We ran DFT-PBEsol on Ti2PdFeZn2In2 in P-4m2 and found that its transverse speed of sound in a polycrystal is 1.948 km/s and its elastic Debye temperature is 263.4 K. We ran DFT-PBEsol on the potassium sodium zinc selenide K3NaZn2Se4 in No. 8 and found that its transverse speed of sound in a polycrystal is 1.615 km/s and its elastic Debye temperature is 178.7 K. We ran DFT-PBEsol on Cu2TlBSe4 in No. 82 and found that its transverse speed of sound in a polycrystal is 2.041 km/s and its elastic Debye temperature is 248.7 K. We ran MACE-MPA-0 (machine-learned potential) on the cesium rubidium lead iodide CsRbPb2I6 in No. 31 and found that its transverse speed of sound in a polycrystal is 0.995 km/s and its elastic Debye temperature is 91.33 K. When La2Zn2AsP in No. 12 is calculated with PET-OMat-S (machine-learned potential), the transverse speed of sound in a polycrystal is 2.552 km/s and the elastic Debye temperature is 301.2 K. When BaSr3Li3AgAs4 in No. 8 is calculated with PET-MAD-S 1.6 (machine-learned potential), the transverse speed of sound in a polycrystal is 2.690 km/s and the elastic Debye temperature is 302.8 K. When scandium oxysulphide in No. 15 is calculated with DFT-PBEsol, the transverse speed of sound in a polycrystal is 3.444 km/s and the elastic Debye temperature is 483.3 K. When BaSr3Si8 in R32 is calculated with DFT-PBEsol, the transverse speed of sound in a polycrystal is 3.018 km/s and the elastic Debye temperature is 350.2 K. When NaAgLiRhH6 in No. 216 is calculated with DFT (LDA), the transverse speed of sound in a polycrystal is 2.693 km/s and the elastic Debye temperature is 440.9 K. We ran PBE0 on KRbTiF4Cl2 in No. 8 and found that its transverse speed of sound in a polycrystal is 1.649 km/s and its elastic Debye temperature is 197.0 K. When Ca3Al2GaSi2TaO14 in No. 5 is calculated with SevenNet-0 (machine-learned potential), the transverse speed of sound in a polycrystal is 2.997 km/s and the elastic Debye temperature is 431.7 K. We ran DFT-PBEsol on Sr2MgAl3 in Cm and found that its transverse speed of sound in a polycrystal is 3.004 km/s and its elastic Debye temperature is 334.2 K. When the indium bismuth antimonide In2BiSb in No. 115 is calculated with DFT-r2SCAN, the transverse speed of sound in a polycrystal is 1.748 km/s and the elastic Debye temperature is 174.4 K. We ran DFT-PBEsol on Al2PNbO8 in Cmmm and found that its transverse speed of sound in a polycrystal is 5.539 km/s and its elastic Debye temperature is 875.4 K. We ran PET-MAD-S 1.6 (machine-learned potential) on the niobium vanadium germanide Nb3V2Ge in No. 65 and found that its transverse speed of sound in a polycrystal is 2.197 km/s and its elastic Debye temperature is 293.7 K. When the Mg-V-Rh compound MgV2Rh3 in No. 123 is calculated with DFT-PBEsol, the transverse speed of sound in a polycrystal is 2.996 km/s and the elastic Debye temperature is 416.1 K. We ran PET-OMat-S (machine-learned potential) on Ag4Sn2S2Te3Se in No. 1 and found that its transverse speed of sound in a polycrystal is 1.456 km/s and its elastic Debye temperature is 157.1 K. We ran DFT-PBEsol on AlB4N5 in No. 160 and found that its transverse speed of sound in a polycrystal is 8.373 km/s and its elastic Debye temperature is 1456 K. When the cesium scandium aluminum telluride Cs2ScAlTe4 in No. 5 is calculated with PET-OMAD-S (machine-learned potential), the transverse speed of sound in a polycrystal is 1.082 km/s and the elastic Debye temperature is 104.5 K. When Si2Se3S in No. 5 is calculated with PET-OMAD-S (machine-learned potential), the transverse speed of sound in a polycrystal is 1.914 km/s and the elastic Debye temperature is 217.7 K. When InGa2NAs2 in No. 8 is calculated with DFT-PBEsol, the transverse speed of sound in a polycrystal is 2.652 km/s and the elastic Debye temperature is 325.8 K. When the Co-Sn-Pb compound Co2SnPb3 in No. 42 is calculated with DFT-PBEsol, the transverse speed of sound in a polycrystal is 1.845 km/s and the elastic Debye temperature is 228.0 K. When the sodium potassium thallium bromide NaKTl2Br4 in No. 65 is calculated with MACE-MPA-0 (machine-learned potential), the transverse speed of sound in a polycrystal is 1.224 km/s and the elastic Debye temperature is 123.4 K. When RaMg2S2O in No. 71 is calculated with DFT-PBEsol, the transverse speed of sound in a polycrystal is 2.647 km/s and the elastic Debye temperature is 320.4 K.